compound & functional & structural relaxation energy associated with the first electron [eV] & vertical excitation energy of the first trapped electron to the conduction band edge [eV] & defect correlation energy U [eV] & binding energy E_b [eV] \\
\hline
threefold vacancy beside Nb in HfO2 at Δμ(O) = −3 eV & VASP (PBEsol, Makov-Payne) & 0.990 & 2.93 & 0.297 & -0.505 \\